When a Zn atom (bonded to 4 O; 3.60 Å from the defect) at an O vacancy (charge 0; the missing O was bonded to 2 In and 2 Zn; nearest metals In at 1.7 Å, Zn at 1.8 Å, In at 2.4 Å, Ga at 3.0 Å and Zn at 3.5 Å) in amorphous form of InGaZnO4 is calculated with HSE06 on r2SCAN geometries (remark: such values missed their lab check; a learned potential made the glass; includes a lasting rearrangement of the glass), the C_Q (e²qQ/h) of ⁶⁷Zn is 11.9 MHz.